First-principles data

compound	case	theory	remark	harmonic wavenumber [cm-1]
OH-terminated α-cristobalite SiO₂(101) with 4.9 single Si-OH groups per nm²	band of the antisymmetric Si-O stretch of O bonded to two Si (one mode per cell) at the reacting site before the step O-SiMe3* + [AlMe2(OiPr)]2 → O-Al2Me3(OiPr)2* + SiMe4 (earlier: SiMe3(NMe2) binds at O-H and loses NMe2 as HNMe2), 1.6 nm² cell	rev-vdW-DF2	such values missed their lab check in r2SCAN+rVV10	1042